Tersoff (force field) gives ordered Ge0.375Si0.625 (No. 38) (+4.5% biaxial strain in the (001) plane, other dimensions held) (remark: without LO-TO splitting) a top zone-centre optical mode of 445 cm-1. PBEsol gives ordered CoGe0.25Si0.75 (No. 146) (+3% biaxial strain in the (0001) plane) an energy relative to the unstrained structure of 23.52 meV per atom and an average in-plane normal stress (+ tensile, − compressive) of 11.12 GPa. r2SCAN predicts that a two-dimensional structure of tantalum tungsten selenide TaWSe4 (+1.2% uniaxial strain along a shortest lattice vector) has a DOS within ~0.2 eV of EF of 0.456 states/eV per atom. LAK gives Pd (-1% biaxial strain in the (001) plane) a DOS within ~0.2 eV of EF of 2.165 states/eV per atom, an average band velocity magnitude at EF of 2.644 10⁵ m/s, an energy relative to the unstrained structure of 0.857 meV per atom and an average in-plane normal stress (+ tensile, − compressive) of -0.801 GPa. MS2 predicts that Ru11Mo (Pmm2) (+1% uniaxial strain along [100]) has a DOS within ~0.4 eV of EF of 0.794 states/eV per atom, an energy relative to the unstrained structure of 2.102 meV per atom and a σ_uniaxial (tensile > 0) of 4.912 GPa. PBEsol gives Sn2GeC2 (Imm2) (remark: doubtful: the cells may differ in a second way, such as a distortion that only some of them made, so their differences needn't come from the stated change) a DOS within ~0.2 eV of EF of 0.302 states/eV per atom. PBE gives InGa2AlO6 (Cm) (-1.6% biaxial strain in the (001) plane) an average volume per atom of 11.5 Å³ per atom. PBEsol predicts that the indium cobalt bismuth sulfide InCo3BiS2 (No. 166) (+3% biaxial strain in the (0001) plane) has a net magnetization of 0.12 Bohr magnetons per atom. LDA predicts that ordered Hf0.5Ti0.5N (No. 123) (+1.2% shear strain between [100] and [001]) has a DOS within ~0.2 eV of EF of 0.381 states/eV per atom, an average band velocity magnitude at EF of 7.795 10⁵ m/s, an energy relative to the unstrained structure of 0.606 meV per atom and a shearing stress (τ) of 1.678 GPa. LDA predicts that the niobium arsenide NbAs (No. 109) (+2% biaxial strain in the (110) plane, other dimensions held) has an energy relative to the unstrained structure of 18.21 meV per atom and an average in-plane normal stress (+ tensile, − compressive) of 8.114 GPa. GFN1-xTB (tight binding) predicts that NbW3S7Se (No. 6) (-1% uniaxial strain along [100]) has a DOS within ~0.4 eV of EF of 0.325 states/eV per atom, an energy relative to the unstrained structure of 0.849 meV per atom and a σ_uniaxial (tensile > 0) of -1.697 GPa. LAK gives the hafnium zirconium titanium oxide HfZr2TiO8 (No. 21) (+3% biaxial strain in the (001) plane) a calculated lowest direct band-gap energy E_dir of 3.567 eV.